Calculated properties

* O at the Σ5 (310)[001] symmetric tilt grain boundary in bcc Mo, interstitial, 3.19 solute atoms per nm²: LAK + Landauer transport (remark: the same calculation in r2SCAN missed its lab check on pure metals' clean boundaries) solute-induced increase in specific grain boundary resistance 0.347 fΩ m², specific resistance 1.05 fΩ m², mean probability of electron backscattering at the interface 55.4 %, Landauer conductance per unit cross-sectional area 0.5277 ×10¹⁵ S/m²
* clean TiN(100) surface, reaction Ru(C6H6)(chd) → Ru(chd)* + C6H6* (Ru(C6H6)(chd) = (benzene)(1,3-cyclohexadiene)ruthenium) at a full inhibitor layer of aniline (bound by aniline → C6H6N* + ½ H2; 4.5 per nm²), 1.78 nm² supercell, gas pressure 10 Pa: transition-state theory on r2SCAN+rVV10 (remark: not checked against measurements; a structure isn't fully relaxed; from a constrained structure, not a true saddle; with estimated vibrations) log10 of the first-order pre-exponential factor for reaction of the adsorbed species in s⁻¹ at 250 °C 13.0, log10 of the forward rate constant from the adsorbed state (s⁻¹) at 250 °C -50.3
* amorphous InGaZnO4 with 6.9 OH groups/nm², F atom (in F6Mo; bonded to Mo, and to In of the surface; one of 2 alike) of reacted MoF6 (turned into F6MoO (with O from the slab, on In and Zn)), adsorbed at a surface density of 0.86 × 10¹⁴ per cm²: r2SCAN+rVV10 (remark: one small patch, and a learned potential made the glass; the surface is metastable, as it has a lower form; other products may be lower) length of the F–Mo bond 2.07 Å, adsorbate–surface F–In bond length 2.31 Å, Δz above the uppermost heavy atom of the adsorbate-free surface -0.3 Å
* hydroxylated monoclinic ZrO2(-111) surface (4.5 bridging OH/nm²), surface Zr atom (bonded to 6 O; 1.8 Å below the adsorbate-free surface's top heavy atom) beside reacted HfCp(NMe2)3 (turned into C11H24HfN3 (with H from the slab, on O)), adsorbed at a surface density of 0.75 × 10¹⁴ per cm²: r2SCAN on r2SCAN+rVV10 geometries (remark: other products may be lower; less sure, as electrons probably drifted into a level that the hole pulls down) Bader charge of Zr with the core hole (hole charge included) 2.63 e